Within r²SCAN, YPdCu in Cmcm is found to have a states at the Fermi level of 0.55 per eV per atom.